Simulation summary

Al$_3$Hf in I4/mmm, #139, native Al interstitial (Al$_{i}$), Al-Al dumbbell on Al's site, oriented about ⟨001⟩, D022 structure by PBEsol + dilute-defect thermodynamics (remark: not checked against measurements) → apparent defect formation energy at 300 °C, stoichiometric composition 1.07 eV, E$_f$^eff (300 °C, 0.2 at.% excess Al) 0.58 eV, E$_f$^eff (300 °C, 0.2 at.% excess Hf) 1.33 eV
unsupported (100) slab of rutile TiO$_2$ (space group P42/mnm) containing 6 cation layers, 2×2 cell, with 2 × (O added as a peroxide) on each face per 54 Å² cell by one-shot HSE06 on r2SCAN+rVV10 orbitals and geometries (remark: not checked against measurements) → specific surface energy (mean of both faces, relative to the crystal and free O2 at 0 K) 1.13 J m⁻², reaction energy per O added to the bare film as a peroxide from O$_2$ (negative if favourable) 0.640 eV, ionization energy shift with respect to the bare film (referenced to the bulk band edge, average of both faces) 0.05 eV
Ru(0001), with a quarter layer of O in hcp hollows (2×2), O atom (bonded to C, and to 2 Ru of the surface; accepting an H bond from O) of intact adsorbed hexafluoroacetylacetone (enol), coverage 0.99 per nm² by PBEsol ΔSCF on r2SCAN+rVV10 geometries (remark: its lab check passed, but had no case like this) → Fermi-referenced O 1s XPS binding energy calibrated to a single measured peak 531.09 eV
wurtzite AlN in P63mc, Mo on Al's site, charge +1, 2 unpaired electrons, no free-carrier scattering, 1e20 defects/cm³ by PBEsol (partly with r2SCAN force constants) + T-matrix and Boltzmann transport (remark: the same calculation in r2SCAN missed its lab check on dopants that give free carriers; the defect's scattering is probably a little low; leaves out scattering by the defect's spin or reorientation) → ⟨τ$_{ph}$-def⁻¹⟩ at 2 THz 3.5 ns⁻¹, ⟨τ$_{ph}$-def⁻¹⟩ at 3 THz 220 ns⁻¹, ⟨τ$_{ph}$-def⁻¹⟩ at 4 THz 150 ns⁻¹, ⟨τ$_{ph}$-def⁻¹⟩ at 6 THz 99 ns⁻¹, ⟨τ$_{ph}$-def⁻¹⟩ at 8 THz 91 ns⁻¹, ⟨τ$_{ph}$-def⁻¹⟩ at 12 THz 81 ns⁻¹
formation of Ir(N(CH$_3$)$_2$)F$_5$ and SiH$_3$F from IrF$_6$ and SiH$_3$N(CH$_3$)$_2$ by gas-phase ligand exchange by PW6B95-D3(BJ)//ωB97X-D3(BJ) (remark: not checked against measurements; part of the path wasn't followed, so the barrier may be higher; strong spin-orbit coupling is left out) → transition-state enthalpy at 298 K (relative to the separated reactants, doublet path) -29.1 kJ/mol
polar orthorhombic (Pca21) Hf0.75Zr0.25O2 with uncompensated vacancies on 3.12% of the O sites, stress-free, one quasi-random Hf24Zr8O62 cell, uniform polarization reversal with oxygen crossing the cation planes, through Pbcm by PBEsol (remark: not checked against measurements) → barrier height for polarization switching 140.0 meV per formula unit, end-point energy difference of the switching path (final minus initial) at fixed dopant arrangement 1.2 meV per formula unit, spontaneous polarization P$_s$ (half the switched charge along c) 66.0 μC/cm2
pre-reaction complex of the gas-phase ligand exchange WOF$_4$ + Zn(C$_2$H$_5$)$_2$ → WO(C$_2$H$_5$)F$_3$ + Zn(C$_2$H$_5$)F, singlet by PBE0-D3(BJ)//ωB97X-D3(BJ) (remark: not checked against measurements) → relative enthalpy at 298 K (vs. separated reactants) -23.6 kJ/mol
Mo(111) with adsorbed CH$_2$C by r2SCAN+rVV10//rev-vdW-DF2 (remark: the same calculation in rev-vdW-DF2 missed its lab check) → formation energy relative to CH$_4$(g) and H$_2$(g) 1.56 eV
amorphous Ga$_2$O$_3$ (a-Ga$_2$O$_3$), O atom (bonded to 3 Ga; 3.88 Å from the defect) at interstitial H (charge -1; as H on metal; nearest metals Ga at 1.6 Å, Ga at 2.2 Å, Ga at 2.5 Å, Ga at 2.6 Å and Ga at 3.2 Å) by r2SCAN (remark: such values missed their lab check; a learned potential made the glass; usually not the lowest form at this charge; includes a lasting rearrangement of the glass) → C_Q(¹⁷O) 6.29 MHz, quadrupolar asymmetry parameter η$_Q$ 0.08
the gas-phase reaction Ru(PF3)3 → Ru(PF3)2 + PF3 by a collision-limit estimate on r2SCAN-D4//PBE0-D3(BJ) (remark: not checked against measurements; a ground state's spin is unsure) → upper-limit estimate of log10(k$_∞$ / s⁻¹) at T = 200 °C -0.8, upper-limit estimate of log10(k$_∞$ / s⁻¹) at T = 300 °C 2.6, upper-limit estimate of log10(k$_∞$ / s⁻¹) at T = 400 °C 5.0
interstitial Rh in fluorinated silica glass (SiOF) containing 7% F, charge +1, mean over cells by PBEsol on r2SCAN geometries (remark: not checked against measurements; the glass is a bond-switching model) → E$_m$ for migration 10 Å away from the lowest-energy site 0.62 eV
Al$_{0.67}$Sc$_{0.33}$N constrained to the flat-layered hexagonal structure and containing 12.5% Be on a cation basis plus compensating V_N on 4.17% of the N sublattice, stress-free, one quasi-random Al26Sc16Be6N46 cell by LDA (remark: not checked against measurements) → energy above the wurtzite phase 68.1 meV per formula unit
non-crystalline ZrSiO$_4$, reaction Zr-O + H2O → Zr-OH + H-O of one molecule with one Zr-O bond, at one 1.99 Å bond picked as typical, with the attacked Zr bonded to 8 O, and the leaving O to 1 Si and 1 Zr at an angle of 160° to the bond by rev-vdW-DF2 on r2SCAN+rVV10 geometries (remark: not checked against measurements; a learned potential made the glass; other bonds change too; the search is unsure in glasses with a metal) → insertion energy of the intact molecule from the gas phase to a site beside the bond in the empty glass -0.66 eV
polar Pca2₁ Hf$_{0.5}$Zr$_{0.5}$O$_2$ with cation-site fractions of 6.25% La and 6.25% Ta, stress-free, one quasi-random Hf14Zr14La2Ta2O64 cell, single domain, axis 1 the long one and 3 along the polarization as counted from fluorite by LDA (remark: not checked against measurements) → piezoelectric modulus d$_{33}$ -3.8 pm/V, piezoelectric modulus d$_{31}$ -1.5 pm/V, piezoelectric modulus d$_{32}$ -1.7 pm/V, piezoelectric modulus d$_{15}$ -1.9 pm/V, piezoelectric modulus d$_{24}$ 9.2 pm/V, effective piezoelectric coefficient d33,f of a clamped film along c -5.01 pm/V
clean Si(001)-(2×1), reaction GeH4(g) → GeH3* + H* (dissociative adsorption; GeH3 goes to the Si atom and H to the As atom) at the two atoms of one dimer (bare Si and bare As), 2.36 nm² cell by rev-vdW-DF2//r2SCAN+rVV10 (remark: r2SCAN+rVV10 missed its lab check on barriers; a lower path may exist) → energy barrier measured from the adsorbed state 0.78 eV, TS energy vs. separated reactants 0.61 eV, E$_a$,overall (largest energy increase from any state to a later one) 0.78 eV
β-Si$_3$N$_4$, Bi-on-Si substitution (Bi$_{Si}$), in the growth that favours it most, with chemical potentials relative to the elements of 0 eV for Bi and -1.6 eV for Si by r2SCAN with HSE06 band edges (remark: not converged with the cell's size; not checked against measurements) → E$_f$(q = +1, E$_F$ = E$_{VBM}$) 5.03 eV, E$_f$(q = 0, E$_F$ = E$_{VBM}$) 6.90 eV, E$_f$(q = -1, E$_F$ = E$_{VBM}$) 8.81 eV, E$_f$(q = -2, E$_F$ = E$_{VBM}$) 13.66 eV, energy of defect formation with the Fermi level at the gap centre 5.93 eV
amorphous SiO$_2$ with a methylated surface, used as a model of SiOCH, having 2.8 Si-CH$_3$ and 1.4 OH per square nanometer, reaction MeSH → SMe* + H* (by S-H scission, opening one of the surface's Si-O bonds; MeSH = methanethiol), 1.45 nm² cell by rev-vdW-DF2//r2SCAN+rVV10 (remark: r2SCAN+rVV10 missed its lab check on barriers; one patch of a glass that a learned potential made; the slab may have a lower form) → reaction barrier from the adsorbed state 1.47 eV, apparent activation energy relative to the separated reactants 0.92 eV
InGaZnO$_4$ in P2/m, #10, Hf-O pair (Hf$_{In}$–O$_{i}$), Ga and Zn ordered in rows, charge +1, on the In site with 6 O at 2.17 to 2.23 Å and the O site with 1 Ga at 1.94 Å and 3 In at 2.21 to 2.23 Å, atom: Ga with 4 O at 1.84 to 1.87 Å, 5.3 Å from the defect by HSE06 ΔSCF on r2SCAN geometries (remark: such values missed their lab check, which had only other elements) → Ga 2p core-level shift relative to the perfect crystal 0.54 eV
hydrolysis of the Si–N bond in the silicon nitride cluster model Si(NHSiH$_3$)(NH$_2$)$_2$-NHSiH$_3$ by water in aqueous solution, 3 further explicit waters, in pure water, associative path by ωB97M-V/SMD//B3LYP-D4 (remark: this method missed its lab check; in ωB97M-V/SMD it lies below a neighboring minimum, so is no barrier from that side) → Gibbs free energy of TS3 (H transfer) relative to the separated reactants at 25 °C 32.6 kJ/mol, free energy of the Si–N bond-breaking transition state TS4 relative to the isolated reactants at 25 °C 16.2 kJ/mol
zinc-blende GaP, vacancy on the P sublattice, charge +3, no free-carrier scattering, 1e20 defects/cm³ by HSE06 (partly with r2SCAN force constants) + T-matrix and Boltzmann transport (remark: the same calculation in r2SCAN missed its lab check on dopants that give free carriers; the defect's scattering is probably a little low; a lower structure may have been missed; this charge state may not be the stable one) → ⟨τ$_{ph}$-def⁻¹⟩ at 0.5 THz 0.11 ns⁻¹, ⟨τ$_{ph}$-def⁻¹⟩ at 1 THz 2.0 ns⁻¹, ⟨τ$_{ph}$-def⁻¹⟩ at 1.5 THz 13 ns⁻¹, ⟨τ$_{ph}$-def⁻¹⟩ at 2 THz 56 ns⁻¹, ⟨τ$_{ph}$-def⁻¹⟩ at 3 THz 120 ns⁻¹
zinc-blende BN, As in an interstitial position (As$_{i}$) by DD-RSH-CAM (remark: a lower state may be missing; not converged with the cell's size; the guest may have taken a host atom's site; this method missed its lab check on levels) → ZPL position for hole capture by a center of charge 0 3.31 eV, reorganisation energy λ for hole capture by a centre of charge 0 2.45 eV
a-HfO$_2$ with an OH site density of 6.7 sites/nm², reaction [C6H5N]H* + HfCp(NMe2)3 → [C6H5N]Hf(C5H5)(NMe2)2* + HNMe2 (HfCp(NMe2)3 = (cyclopentadienyl)tris(dimethylamido)hafnium) at a full inhibitor layer of aniline (bound by aniline + OH* → C6H6N* + H2O; 4.2 per nm²), less one molecule per cell,, 1.19 nm² cell by rev-vdW-DF2//r2SCAN+rVV10 (remark: not checked against measurements; one patch of a glass that a learned potential made) → ΔE$_{rxn}$ (separated reactants → adsorbed products) 0.95 eV
4H-SiC in P63mc, P on C's site next to a vacancy of Si, on the hexagonal site of Si and the quasi-cubic site of C, net spin 0 μB at charge -1 and 1 μB at charge -2, in a metastable form at charge -2 by HSE06 (remark: the same atoms are lower as another defect; such values missed their lab check) → Franck–Condon relaxation energy in charge state -1 after a vertical transition from charge state -2 0.53 eV, Huang–Rhys factor in charge state -1, starting from the geometry of charge state -2 16, ħω_eff, charge state q = -1, along the -1/-2 configuration coordinate 30 meV, Franck–Condon relaxation energy in charge state -2 after a vertical transition from charge state -1 0.55 eV, Huang–Rhys factor in charge state -2, starting from the geometry of charge state -1 15, ħω_eff, charge state q = -2, along the -1/-2 configuration coordinate 32 meV
monoclinic β-Ga$_2$O$_3$ (C2/m) with 1.67% of the Ga atoms replaced by Hf (6.3×10²⁰ cm⁻³), periodic array of neutral dopants, site beside 6 O, at the undoped r2SCAN lattice, no spin-orbit coupling by TASK on r2SCAN geometries (remark: not checked against measurements) → energy shift of the top of the valence band on doping, with the cores of the host atoms lined up -0.028 eV, spectral weight P$_{Km}$(k) of the valence band edge state 97 %, hafnium character of the valence band edge 0.0 %, CBM energy of the doped crystal relative to the pristine CBM, after alignment at the host cores 0.000 eV, unfolded weight at the conduction band edge E$_c$ 99 %, Hf character at the bottom of the conduction band 0.4 %
the gas-phase dissociation SnMe3(O2CH)⁺ → SnMe3 + O2CH⁺ (rearranged) by ωB97M-V//ωB97X-D3(BJ) (remark: not checked against measurements) → energy of dissociation at 0 K 3.17 eV
Cu in Fm$\bar{3}$m, #225, Cl_Cu-O_i pair, 108-site supercell, 3.02 Å apart, sharing no host neighbours, O beside 6 Cu by r2SCAN → change in total relaxation volume on association of the two defects -0.1 Å3, maximum host-atom displacement 0.29 Å, partial charge on chlorine from Bader analysis -0.60 e, shortest chlorine-copper distance 2.48 Å, off-center displacement of Cl 0.18 Å, partial charge on oxygen from Bader analysis -1.14 e
free-standing ZrO$_2$ slab (parent phase: polar orthorhombic Pca21, orientation: (111), cation layers: 6), polar axis c, bare by r2SCAN+rVV10 (remark: not checked against measurements; includes the effect of the field from its faces' net charge) → excess normal force per unit width per face along the 7.17 Å cell edge (positive in tension) 2.63 N/m, excess stress per surface transverse to the 7.17 Å cell edge (positive values tensile) 2.58 N/m, magnitude of the excess stress σ$_{xy}$ per face (x along the 7.17 Å cell edge) 0.44 N/m
NbP in I4$_1$md, #109, freestanding nanowire (growth direction [110], diameter 0.78 nm), 14 atoms per repeat, as Nb7P7 by PBEsol on rescaled r2SCAN geometries → g(E$_F$), electronic density of states per atom at the Fermi level 0.613 states/(eV atom)
the gas-phase reaction In(OiPr)3 + NH3 → In(NH2)(OiPr)2 + iPrOH by PBE0-D3(BJ) (remark: not checked against measurements) → heat of reaction at 298 K (ΔH, negative if exothermic) 23.6 kJ/mol, entropy of reaction at 298 K and 1 bar 55 J/(mol K)
an isolated pair of neutral Ca and Y atoms, lowest electronic state found, relative to the separate atoms by scalar-relativistic MP2 (remark: not checked against measurements; less sure, as one determinant describes the pair poorly) → V(r = 2.2 Å) 2.841 eV, V(r = 2.4 Å) 2.037 eV
a-In–Ga–Zn–O with cation ratio In:Ga:Zn = 1:1:2, O atom (bonded to 1 In, 2 Ga and 1 Zn; to 2 Ga and 2 Zn without the defect; 2.83 Å from the defect) at interstitial H (charge -1; as a hydroxyl; nearest metals Zn at 2.4 Å, Ga at 2.6 Å, Ga at 2.7 Å, Zn at 3.0 Å and Ga at 3.0 Å) by HSE06 on r2SCAN geometries (remark: such values missed their lab check; a learned potential made the glass; metals trap two of the electrons, and in HSE06 such forms are almost never as stable as charge +1) → C_Q(¹⁷O) 3.46 MHz
fourth transition state in the aqueous cleavage of the Si-O bond of Si(NH2)3-OSiH3 (a cluster model of silicon oxynitride) by water, 3 further explicit waters, in pure water, associative path; at this point: Si-O forms by B3LYP-D4/C-PCM → Si-O bond distance (bond to the leaving group) 1.687 Å, imaginary-mode frequency ν$_i$ (magnitude) 177 cm-1, forming Si–O bond distance 2.575 Å, ∠(incoming group···central atom–leaving group) 172 degrees